Simulation summary

[MACE-MPA-0 (machine-learned potential)] trigonal Hf6NO in P-31c: shear modulus (Hill average) = 68.90 GPa, Young's modulus (Hill average) = 180.7 GPa, elastic constant C11 = 247.0 GPa, elastic constant C12 = 126.9 GPa, elastic constant C13 = 104.6 GPa, elastic constant C33 = 269.4 GPa
[TASK] ReTe2, 2D slab: electron affinity = 3.3 eV
[DFT-PBEsol] monoclinic Gd6AsO8 in Cm, dopants on nearby sites: net spin moment of the cell = 84 μB, largest spin moment on one atom = 6.867 μB
[DFT-HSE06] tetragonal Ra2LuMoO6 in I4/mmm, Se_O, substituted fraction x = 1/18: density of states within about 0.4 eV of the Fermi level = 0.361 states/eV per atom
[OFR2] tetragonal HfPd4In3 in I4/mmm, Va_Pd^{0}, 32 atoms per supercell, pure elements as reference (remark: doubtful: it includes the strain energy of another functional's geometry): defect formation energy = 1.3 eV
[TASK] monoclinic La8RuIrPt2 in P2/m, Ir_Pt^{0}, 24 atoms per supercell: density of states within about 0.4 eV of the Fermi level = 0.820 states/eV per atom
[vdW-DF2] rhombohedral La3Pd4 in R-3, O_i^{0}, 28 atoms per supercell: density of states within about 0.4 eV of the Fermi level = 0.549 states/eV per atom
[DFT-r2SCAN] orthorhombic Sr2CuO3 in Immm, Cl_O (next to 2 Cu), substituted fraction x = 1/15: substitution energy = 2.4 eV
[DFT-r2SCAN] PdCoGe in P-62m, Fe substituting for Co, 1 in 9 (remark: not the ground state; doubtful: the cells may differ in a second way, such as a distortion that only some of them made, so their differences needn't come from the stated change): lattice constant a = 6.854 Å, lattice constant c = 3.058 Å, mean distance from the doped site to its 13 nearest neighbours = 2.795 Å, change in volume per atom = 1.145 %
[vdW-DF] trigonal La2Ir in P-3m1, (10-10)-oriented surface, film 3.6 angstroms in thickness: density of states within about 0.2 eV of the Fermi level = 1.720 states/eV per atom
[MGGAC] Ca2Pt5P2 in P4/mmm: density of states within about 0.4 eV of the Fermi level = 0.305 states/eV per atom
[DFT-PBEsol] Sr3AlO4F in I4/mcm, Cd substituting for Al, 1 in 4: net spin moment of the cell = 1 μB, largest spin moment on one atom = 0.122 μB
[PET-OMat-S (machine-learned potential)] tetragonal Sn3Ge2Si in I-4m2, (100)-oriented surface, H-capped slab of thickness 6.5 Å: surface energy relative to the bulk and H2 molecules = 0.293 J/m²
[DFT-HSE06] trigonal Ga3BN3P in P3m1, (11-20)-oriented surface, film 6.4 angstroms in thickness: calculated smallest direct gap = 2.122 eV
[DFT-PBEsol] hexagonal Cu3Ge in P6_3/mmc: density of states within about 0.4 eV of the Fermi level = 0.272 states/eV per atom
[HISS+SOC] monoclinic CdSbO2Cl in P2_1/m, (010)-oriented surface, film 6.0 angstroms in thickness: ionization potential = 6.8 eV